Calculated properties

According to HISS, Mg on Ge's site in alpha-quartz GeO2 (P3121) (net spin 0 μB at charge 0 and 1 μB at charge -1, in a metastable form at charge 0) (remark: it has rearranged away from the named sites; a lower electronic state was found; one vibration describes it poorly; from an extrapolated curve; such barriers missed their lab check, and real ones can be far lower) has a height of the crossing point above the initial-state minimum in the configuration coordinate diagram, electron capture at q = 0 of 0.07 eV, a Marcus barrier for conduction-band electron capture by the 0 charge state of 0.00 eV and a Marcus barrier for hole capture in charge state -1 of 0.15 eV.
According to transition-state theory with Eckart tunneling on ωB97M-V//ωB97X-D3(BJ), the protonolysis reaction Mo(OH)₂Cl₂(g) + H₂O(g) → Mo(OH)₃Cl(g) + HCl(g) (remark: this method missed its lab check on rates; overstated, as the saddle lies below the reactants) has a log10 of the high-pressure-limit rate constant (cm³ molecule⁻¹ s⁻¹) at 100 °C of -13.7, a log10 of the high-pressure-limit rate constant (cm³ molecule⁻¹ s⁻¹) at 200 °C of -13.4, a log10 of the high-pressure-limit rate constant (cm³ molecule⁻¹ s⁻¹) at 300 °C of -13.4 and a log10 of the high-pressure-limit rate constant (cm³ molecule⁻¹ s⁻¹) at 400 °C of -13.4.
According to ωB97M-V//ωB97X-D3(BJ), the gas-phase dissociative ionization e⁻ + BCpMe2 → BCpMe + CH3⁺ + 2 e⁻ (remark: not checked against measurements) has a thermodynamic threshold (T = 0 K) of 13.81 eV.
At the rev-vdW-DF2 level, the reaction Ni(CH2CHCH2)(Cp)* + H* → Ni(CH2CHCH2)* + CpH* on Ni-terminated δ-Ni2Si(100) (axes b < a < c) precovered with 7.6 H per nm² (1.05 nm² cell) (remark: the layer rearranges into a higher form than its reference, and a lower one may exist; the barrier may be too low, as DFT didn't follow the whole path; DFT didn't follow the whole path) shows a Ni–C distance in the transition state, breaking bond of 2.07 Å, a C-H separation at the saddle point for the nascent bond of 1.46 Å, a modulus of the imaginary harmonic frequency of the transition structure on a rigid slab of 690 1/cm, a net QTAIM charge on the adsorbate in the transition state of -0.48 e and a change in forward activation energy on including zero-point energy of -0.04 eV.
At the r2SCAN on HSE06 geometries level, an indium-on-hafnium substitution neighboring an yttrium-on-hafnium substitution in m-hafnium(IV) oxide (charge -1, spin 1/2, about C1 symmetry, nucleus: O with 3 Hf at 2.06 to 2.13 Å, 2.54 Å from the atom with the most spin) (remark: this charge is never the stable one) shows a nuclear quadrupole coupling constant of ¹⁷O of -1.28 MHz and a N↑ − N↓ in the atom's Voronoi cell of 0.089 electrons.
According to ωB97X-D3(BJ), the reactant-complex minimum on the gas-phase potential energy surface for WCl₅ + cyclo[OSiH₂OSiH₂OSiH₂OSiH₂] → W(OSiH₂OSiH₂OSiH₂OSiH₂Cl)Cl₄ (doublet; second reactant: a molecular model of a siloxane ring of four Si; surface modeled: silica) has a W–Cl separation for the bond that undergoes scission in the reaction of 2.32 Å, a W-Cl Mayer bond order (bond broken by the reaction) of 1.02, a Si–O separation for the bond that undergoes scission in the reaction of 1.71 Å, a Si-O Mayer bond order (bond broken by the reaction) of 0.84, a W–O distance (bond formed in the reaction) of 2.23 Å and a W-O Mayer bond order (bond formed by the reaction) of 0.30.
At the optB88-vdW//rev-vdW-DF2 level, the CoF* → Co* + F* step on the (110) surface of CoSi₂ with mixed Co/Si termination (remark: the same calculation in rev-vdW-DF2 missed its lab check) shows an activation energy (E_a) relative to the adsorbed reactant state of 0.67 eV.
At the r2SCAN ΔSCF level, an O atom (of a hydroxyl; neighbours Zn at 1.98 Å (which has 3 O), In at 2.30 Å (6 O), Zn at 2.40 Å (5 O); H at 0.991 Å; 0.99 Å from the defect) at interstitial H (charge -1; as a hydroxyl; nearest metals Zn at 2.3 Å, In at 2.5 Å, Zn at 2.5 Å, Zn at 2.7 Å and In at 3.0 Å) in amorphous indium zinc oxide with an atomic In:Zn ratio of 1:1 (remark: a learned potential made the glass; it may ionize in a larger cell; metals trap two of the electrons, and in HSE06 such forms are almost never as stable as charge +1; includes a lasting rearrangement of the glass; without the cell's charged background, about 0.2 eV higher per unit of positive charge) shows an O 1s XPS binding energy shift vs. the mean over O atoms in the defect-free film of 0.52 eV.